Calculated properties

CuTaO₃ [C2/m, monoclinic] was studied in r2SCAN meta-GGA, where its magnetic moment per atom equals 0.00 μB/atom.
Ag₂GaAlSe₄ [I4̄, tetragonal] was studied in HSE06 hybrid DFT, where its magnetic moment per atom equals 0.00 μB/atom.
Within HSEsol, ordered MgTe₀.₈S₀.₂ [I4̄m2, tetragonal] is found to have a magnetic moment per atom of 0.00 μB/atom.
Within r2SCAN+rVV10, Na₂CuAs [Cmcm, orthorhombic] is found to have a magnetic moment per atom of 0.00 μB/atom.